Crystal & Space group & Case & Functional & Remark & Result \\
\hline
YCu2O4 & C2/c & Ni substituting for Cu, 1 in 8 & r²SCAN & - & density of states within about 0.4 eV of the Fermi level 0.226 states/eV per atom; spin polarisation near the Fermi level 37.31 %; net spin moment of the cell 3 μB; largest spin moment on one atom 0.563 μB \\
UPtGa$_5$ & P4/mmm & - & MS-B86bl & not the ground state & density of states within about 0.4 eV of the Fermi level 0.923 states/eV per atom \\
Hf$_3$ZnO & Cmcm & - & MVS & - & density of states within about 0.4 eV of the Fermi level 0.472 states/eV per atom \\
FeCo$_6$NiPd & Cm & - & SCAN+rVV10 & - & density of states within about 0.4 eV of the Fermi level 0.777 states/eV per atom; spin polarisation near the Fermi level -65.70 %; largest spin moment on one atom 2.991 μB \\
CaCoSi & P4/nmm & - & r²SCAN & - & density of states within about 0.4 eV of the Fermi level 0.530 states/eV per atom \\
ScTeSe & Cmcm & P$_{Te}$, 12.5% P & GGA-PBEsol & - & density of states within about 0.4 eV of the Fermi level 0.278 states/eV per atom \\
AuCu2Sn3 & P-3m1 & neutral Sn vacancy (site 1 of 3), 36-atom cell & HSE12 & - & density of states within about 0.4 eV of the Fermi level 0.287 states/eV per atom \\
Sn$_2$SSe$_2$Te & Imm2 & - & r²SCAN+SOC & - & density of states within about 0.4 eV of the Fermi level 0.151 states/eV per atom \\
AuSn$_2$Sb & R3m & - & r²SCAN & doubtful & density of states within about 0.4 eV of the Fermi level 0.495 states/eV per atom \\
La$_6$Ir$_2$CoAu & R3 & Pt$_{Ir}$ (next to 1 Co and 6 La), 1 in 6 & r²SCAN & - & density of states within about 0.4 eV of the Fermi level 0.820 states/eV per atom \\
Ca$_2$Pt$_3$CuGa$_4$ & P$\bar{4}$m2 & Sc$_{Ca}$, 1 in 8 & HSEsol & - & density of states within about 0.4 eV of the Fermi level 0.399 states/eV per atom \\
Ca3ZnO & R-3m & - & HISS & - & density of states within about 0.4 eV of the Fermi level 0.383 states/eV per atom \\
ZrMoCN & P3 & Sn$_{Zr}$ (3-fold site), 1 in 9 & GGA-PBEsol & - & density of states within about 0.4 eV of the Fermi level 0.418 states/eV per atom \\
PtAg$_3$HgCu$_3$ & Pmmm & - & HSE & - & density of states within about 0.4 eV of the Fermi level 0.221 states/eV per atom \\
Mo3B2 & P4/mbm & Sc substituting for Mo (6-fold site), 1 in 18 & HSE & - & density of states within about 0.4 eV of the Fermi level 0.367 states/eV per atom \\
Sc$_6$Ga$_2$N & Fm$\bar{3}$m & - & OFR2 & - & density of states within about 0.4 eV of the Fermi level 0.880 states/eV per atom \\
Mg3Hf3Zr & P63/m & neutral Mg vacancy, 28-atom cell & r²SCAN & - & density of states within about 0.4 eV of the Fermi level 0.847 states/eV per atom \\
HfTi$_5$Zr$_2$O$_2$ & I4/mmm & - & AM05 & - & density of states within about 0.4 eV of the Fermi level 0.938 states/eV per atom \\
Sr$_2$Pt$_6$BSb & R$\bar{3}$m & - & HISS & - & density of states within about 0.4 eV of the Fermi level 0.243 states/eV per atom \\
A15 Nb3Si & Pm-3n & As substituting for Si, 1 in 8 & r²SCAN & - & density of states within about 0.4 eV of the Fermi level 0.992 states/eV per atom \\
Ti5S4 & I4/m & - & TM & - & density of states within about 0.4 eV of the Fermi level 0.747 states/eV per atom \\
SrRuIr$_2$Ga$_4$ & R$\bar{3}$m & Ba$_{Sr}$, 1 in 4 & r²SCAN & - & density of states within about 0.4 eV of the Fermi level 0.389 states/eV per atom \\
CaAlF$_6$ & Fm$\bar{3}$m & Ca$_{Al}$ (q = 0), 32-atom cell & GGA-PBEsol & - & density of states within about 0.4 eV of the Fermi level 1.229 states/eV per atom \\
TaNb$_3$SeS$_{11}$ & Pm & - & rev-vdW-DF2 & - & density of states within about 0.4 eV of the Fermi level 0.228 states/eV per atom; energy of mixing from Ta4SeS11 and Nb4SeS11 in the Pm structure 2.300 meV/atom \\
NbAu$_2$ & P6/mmm & Ge$_{Nb}$, 1 in 9 & HSE & - & density of states within about 0.4 eV of the Fermi level 0.375 states/eV per atom \\
Fe$_5$Co$_2$Ni & I4/mmm & Vac$_{Ni}$ (q = 0), 32-atom cell & r²SCAN & - & density of states within about 0.4 eV of the Fermi level 0.502 states/eV per atom; spin polarisation near the Fermi level -46.29 %; net spin moment of the cell 73.09 μB; largest spin moment on one atom 2.959 μB \\
La$_4$Sb$_3$Bi & I4/mmm & Si$_{Sb}$ (site 2 of 2), 1 in 12 & WC & - & density of states within about 0.4 eV of the Fermi level 0.373 states/eV per atom \\
Mo2Se3Te & Pm & W substituting for Mo (next to 2 Mo, 5 Se and 1 Te), 1 in 8 & rVV10 & - & density of states within about 0.4 eV of the Fermi level 0.330 states/eV per atom \\
NbFeCo4 & F-43m & - & OFR2 & - & density of states within about 0.4 eV of the Fermi level 1.209 states/eV per atom; spin polarisation near the Fermi level -57.70 %; largest spin moment on one atom 2.688 μB \\
UPTe & I4/mmm & Vac$_{P}$ (q = 0), 30-atom cell & DFT-LDA & - & density of states within about 0.4 eV of the Fermi level 2.171 states/eV per atom; spin polarisation near the Fermi level 62.80 %; net spin moment of the cell 15.68 μB; largest spin moment on one atom 1.511 μB \\
RuPtNi$_2$Al$_4$ & P4mm & - & HISS & - & density of states within about 0.4 eV of the Fermi level 0.248 states/eV per atom \\
NbRuNiAl & I$\bar{4}$m2 & Ir$_{Ru}$, 1 in 8 & DFT-LDA & - & density of states within about 0.4 eV of the Fermi level 0.694 states/eV per atom \\